Calculated properties

Task: estimate the GW (G₀W₀@PBE) result for 3R-WS₂.
Answer: theoretical band gap 1.44 eV
As measured, WS2 (R3m) has an optical gap of 2.07 eV (3R).